Computed values

r2SCAN+rVV10 run on DyRbSe₄ [P4/nbm, #125] finished: V/N = 28 Å³/atom
r2SCAN run on HfTa2 [I4/mmm] finished: V/N = 19 Å³/atom
r2SCAN+rVV10 run on Mn3FeGe2 [Ibam], no spin finished: V/N = 12 Å³/atom
r2SCAN run on AlFe₁₄V [Cmmm, #65] finished: V/N = 12 Å³/atom